formula & system & functional & remark & result \\
\hline
AlN (aluminum nitride) & Oᵢ defect, charge -2 & DFT (r2SCAN) & - & mean Bader charge on 3 Al atoms at 1.8 Å from the defect centre 2.42 e; mean Bader charge on 3 N atoms at 2.3 Å from the defect centre -2.37 e; mean Bader charge on 3 N atoms at 2.4 Å from the defect centre -2.38 e; mean Bader charge on 2 Al atoms at 2.4 Å from the defect centre 2.40 e; Bader charge of one Al atom 2.5 Å from the defect center 2.40 e; mean Bader charge on 3 Al atoms at 3.7 Å from the defect centre 2.40 e \\
pristine α-Al₂O₃(0001) & surface Al atom (bonded to 3 O, and to N of the adsorbate; 0.3 Å above the adsorbate-free surface's top heavy atom; one of 2 alike) beside reacted Ta(NMe2)5 (split into C8H24N4Ta (on Al and O) and C2H6N (on Al)), coverage 0.73 per nm² & r2SCAN on r2SCAN+rVV10 geometries & other products may be lower & Bader charge on Al in the ground state 2.46 e; atoms-in-molecules (AIM) charge on Al with the core vacancy present and its charge counted 2.93 e; range of initial-state Al 2p3/2 core-level shifts among like atoms (max − min) 0.43 eV \\
bare Si(100), with buckled dimers (p(2×2)) & Al atom (in C2H6Al; bonded to 2 C, and to 2 Si of the surface) of reacted AlMe3 (split into C2H6Al (on Si) and CH3 (on Si)), coverage 0.85 per nm² & r2SCAN on r2SCAN+rVV10 geometries & other products may be lower & Bader charge on Al in the ground state 2.11 e; atoms-in-molecules (AIM) charge on Al with the core vacancy present and its charge counted 1.45 e; Bader electrons gained by the adsorbate upon core-hole creation (overestimates the charge transfer) 1.16 \\
pristine NiAl(110) & Al atom (bonded to 3 C, and to 2 Ni and Al of the surface) of intact adsorbed AlEt3, coverage 1.08 per nm² & r2SCAN on r2SCAN+rVV10 geometries & - & Bader charge on Al in the ground state 2.05 e; atoms-in-molecules (AIM) charge on Al with the core vacancy present and its charge counted 1.44 e; Bader electrons gained by the adsorbate upon core-hole creation (overestimates the charge transfer) 1.15 \\
pristine RuAl(110) & surface Al atom (bonded to 6 Ru and 4 Al, and to Cl and Si of the adsorbate; level with the adsorbate-free surface's top heavy atom) beside reacted SiCl2 (split into ClSi (on Al and Ru) and Cl (on Al and Ru)), coverage 1.00 per nm² & r2SCAN on r2SCAN+rVV10 geometries & other products may be lower & Bader charge on Al in the ground state 1.99 e; atoms-in-molecules (AIM) charge on Al with the core vacancy present and its charge counted 0.59 e \\
pair of W(110) electrodes separated by amorphous Al₂O₃ & Al atom (bonded to 2 O at 1.80 to 1.85 Å, 3 W at 2.61 to 3.24 Å and 1 Al at 2.81 Å; 2.1 Å into the amorphous Al2O3 from the electrode's outer plane) in a stack & DFT (r2SCAN) & one small model of the interface; the stack has a lower, rebuilt form & Bader charge on Al in the ground state 2.02 e; electron gain Δn at the core-hole site (bands within ~1 eV of EF) 0.05 \\
unpassivated germanium (100) in the p(2×2) tilted-dimer structure & Al atom (in C2H6Al; bonded to 2 C, and to Ge of the surface) of reacted AlMe3 (split into C2H6Al (on Ge) and CH3 (on Ge)), coverage 0.78 per nm² & r2SCAN on r2SCAN+rVV10 geometries & other products may be lower & Bader charge on Al in the ground state 2.10 e; atoms-in-molecules (AIM) charge on Al with the core vacancy present and its charge counted 1.50 e; Bader electrons gained by the adsorbate upon core-hole creation (overestimates the charge transfer) 1.08 \\
Al atom inserted into amorphous Zr₄₁Si₁₁N₄₈ & relaxed from the largest voids, mean over sites & DFT (r2SCAN) & a learned potential made the glass & QTAIM charge of Al at the saddle point of the hop with the smallest migration barrier 1.67 e; Bader volume of Al at the saddle point of the lowest-barrier hop 9.3 Å3; magnetic moment on Al at the transition state for the lowest-energy-barrier hop 0.0 Bohr magnetons; first-neighbor distance of Al at the saddle of the hop with the lowest activation energy 1.92 Å \\